DFT results

CCSD(T)//ωB97X-D3(BJ) predicts that the gas-phase dissociative ionization e⁻ + nPrOH → nPr⁺ (rearranged) + OH + 2 e⁻ (parent molecule: 1-propanol) has a thermochemical threshold energy at 0 K of 11.25 eV.
PBE0-D3(BJ)//ωB97X-D3(BJ) gives the gas-phase DEA reaction C2F3Cl + e⁻ → CF2CCl + F⁻ (parent molecule: chlorotrifluoroethylene) (remark: not checked against measurements) a thermochemical threshold energy at 0 K of 1.73 eV.
PBE0-D3(BJ)//ωB97X-D3(BJ) predicts that the gas-phase dissociative electron attachment e⁻ + CF3CH2I → CF3⁻ + CH2I (parent molecule: 1,1,1-trifluoro-2-iodoethane) (remark: not checked against measurements) has a thermochemical threshold energy at 0 K of 2.42 eV.
r2SCAN-D4//ωB97X-D3(BJ) predicts that the gas-phase ion-pair process e⁻ + BCl2(OH) → BCl2⁺ + OH⁻ + e⁻ (remark: not checked against measurements) has a thermochemical threshold energy at 0 K of 11.90 eV.
B2GP-PLYP-D3(BJ)//ωB97X-D3(BJ) gives the gas-phase dissociative electron attachment e⁻ + PMe2Ph → PMe2⁻ + Ph (remark: not checked against measurements) a thermochemical threshold energy at 0 K of 3.08 eV.
PBE0-D3(BJ)//ωB97X-D3(BJ) gives the gas-phase ion-pair formation e⁻ + InCpMe → InCp⁺ + CH3⁻ + e⁻ (remark: not checked against measurements) a thermochemical threshold energy at 0 K of 8.04 eV.
r2SCAN-D4//ωB97X-D3(BJ) predicts that Cl-atom loss on electron ionization of gaseous SiHFClBr (products: SiHFBr⁺ + Cl + 2 e⁻) (remark: not checked against measurements) has a thermochemical threshold energy at 0 K of 12.77 eV.
B2GP-PLYP-D3(BJ)//ωB97X-D3(BJ) gives the gas-phase dissociative ionization e⁻ + In(C5Me5)Me → In(C5Me5)⁺ + CH3 + 2 e⁻ (remark: not checked against measurements) a thermochemical threshold energy at 0 K of 7.07 eV.
CCSD(T)//ωB97X-D3(BJ) gives the gas-phase ion-pair process e⁻ + Ru(NH2)3 → Ru(NH2)2⁺ + NH2⁻ + e⁻ (remark: not checked against measurements) a thermochemical threshold energy at 0 K of 9.84 eV.
r2SCAN-D4//ωB97X-D3(BJ) gives the gas-phase ion-pair formation e⁻ + Ir(OH)2 → Ir(OH)⁺ + OH⁻ + e⁻ (remark: not checked against measurements; a ground state's spin is unsure) a thermochemical threshold energy at 0 K of 11.23 eV.
r2SCAN-D4//ωB97X-D3(BJ) gives the gas-phase dissociative ionization e⁻ + Ru(CO)4(thf) → Ru(CO)4 + THF⁺ + 2 e⁻ (thf: tetrahydrofuran) (remark: not checked against measurements) a thermochemical threshold energy at 0 K of 9.62 eV.
r2SCAN-D4//ωB97X-D3(BJ) gives the gas-phase ion-pair formation e⁻ + Si(CH2SiMe3)(OMe)3 → Si(CH2SiMe3)(OMe)2⁺ + OCH3⁻ + e⁻ (remark: not checked against measurements) a thermochemical threshold energy at 0 K of 9.14 eV.
r2SCAN-D4//ωB97X-D3(BJ) predicts that the CO⁺ + ZrCl4 + 2e⁻ fragmentation channel of gas-phase ZrCl4(CO) under electron impact (remark: not checked against measurements) has a thermochemical threshold energy at 0 K of 14.11 eV.
ωB97M-V//ωB97X-D3(BJ) gives the gas-phase dissociative ionization e⁻ + Ge(CF3) → Ge⁺ + CF3 + 2 e⁻ (remark: not checked against measurements) a thermochemical threshold energy at 0 K of 10.29 eV.
r2SCAN-D4//ωB97X-D3(BJ) predicts that the gas-phase dissociative electron attachment e⁻ + BMe(NMe2)2 → B(NMe2)2 + CH3⁻ (remark: not checked against measurements) has a thermochemical threshold energy at 0 K of 4.04 eV.
r2SCAN-D4//ωB97X-D3(BJ) gives the gas-phase reaction e + Y(OH) → Y⁺ + OH + 2e (remark: not checked against measurements; a ground state's spin is unsure) a thermochemical threshold energy at 0 K of 11.44 eV.
r2SCAN-D4//ωB97X-D3(BJ) gives WO(NH2)⁻ formation by electron attachment to gas-phase WO2(NH2) with loss of a neutral oxygen atom (remark: not checked against measurements; a ground state's spin is unsure) a thermochemical threshold energy at 0 K of 6.73 eV.
CCSD(T)//ωB97X-D3(BJ) gives the gas-phase dissociative ionization e⁻ + tBuSH → StBu + H⁺ + 2 e⁻ (parent molecule: tert-butanethiol) (remark: not checked against measurements) a thermochemical threshold energy at 0 K of 17.33 eV.
ωB97M-V//ωB97X-D3(BJ) predicts that the gas-phase dissociative electron attachment e⁻ + HfF4(C2H4) → HfF3(C2H4) + F⁻ (remark: not checked against measurements) has a thermochemical threshold energy at 0 K of 2.79 eV.
PBE0-D3(BJ)//ωB97X-D3(BJ) predicts that the gas-phase DI process e⁻ + RuI(CO)2 → 2e⁻ + RuI(CO)⁺ + CO (remark: not checked against measurements) has a thermochemical threshold energy at 0 K of 10.36 eV.
PBE0-D3(BJ)//ωB97X-D3(BJ) predicts that the process e⁻ + W(CO)5(OH2) → W(CO)5⁻ + H2O (DEA, gas phase) (remark: not checked against measurements) has a thermochemical threshold energy at 0 K of -1.37 eV.
B2GP-PLYP-D3(BJ)//ωB97X-D3(BJ) gives the electron-induced ion-pair dissociation of gaseous RuI2(CO)4 into CO⁺ and RuI2(CO)3⁻ (remark: not checked against measurements) a thermochemical threshold energy at 0 K of 12.40 eV.
r2SCAN-D4//ωB97X-D3(BJ) gives the gas-phase electron-impact dissociative ionization InF2Cl + e⁻ → Cl⁺ + InF2 + 2e⁻ (remark: not checked against measurements) a thermochemical threshold energy at 0 K of 16.55 eV.
r2SCAN-D4//ωB97X-D3(BJ) predicts that the gas-phase dissociative ionization e⁻ + HfH(iPr)3 → HfH(iPr)2 + iPr⁺ + 2 e⁻ (remark: not checked against measurements) has a thermochemical threshold energy at 0 K of 10.37 eV.
r2SCAN-D4//ωB97X-D3(BJ) gives the gas-phase dissociative electron attachment e⁻ + Ni(OMe) → Ni + OCH3⁻ (remark: not checked against measurements; the double hybrid and the other functionals disagree; an electronic state is unsure) a thermochemical threshold energy at 0 K of 1.38 eV.
r2SCAN-D4//ωB97X-D3(BJ) predicts that the gas-phase dissociative ionization e⁻ + AgCl(C2H4) → Ag(C2H4)⁺ + Cl + 2 e⁻ (remark: not checked against measurements) has a thermochemical threshold energy at 0 K of 10.51 eV.
B2GP-PLYP-D3(BJ)//ωB97X-D3(BJ) predicts that CH2Cl⁻ formation by electron attachment to gas-phase CH2ClI with loss of a neutral iodine atom (remark: not checked against measurements) has a thermochemical threshold energy at 0 K of 1.48 eV.
ωB97M-V//ωB97X-D3(BJ) predicts that the gas-phase dissociative ionization e⁻ + SiMe2(NC4H8) → SiMe(NC4H8) + CH3⁺ + 2 e⁻ (ligand: pyrrolidino) (remark: not checked against measurements) has a thermochemical threshold energy at 0 K of 11.68 eV.
r2SCAN-D4//ωB97X-D3(BJ) gives I-atom loss on electron ionization of gaseous TeI2 (products: TeI⁺ + I + 2 e⁻) (remark: not checked against measurements) a thermochemical threshold energy at 0 K of 9.82 eV.
ωB97M-V//ωB97X-D3(BJ) predicts that the gas-phase DI process e⁻ + Ru(CO)4(NH3) → 2e⁻ + Ru(CO)3(NH3)⁺ + CO (remark: not checked against measurements; far from the other functionals) has a thermochemical threshold energy at 0 K of 7.58 eV.
r2SCAN-D4//ωB97X-D3(BJ) gives the gas-phase ion-pair formation e⁻ + W(CO)(NO) → W(NO)⁻ + CO⁺ + e⁻ (remark: not checked against measurements; a ground state's spin is unsure) a thermochemical threshold energy at 0 K of 14.30 eV.
CCSD(T)//ωB97X-D3(BJ) gives the gas-phase ion-pair formation e⁻ + tBuCl → tBu⁺ + Cl⁻ + e⁻ (parent molecule: tert-butyl chloride) (remark: not checked against measurements) a thermochemical threshold energy at 0 K of 6.89 eV.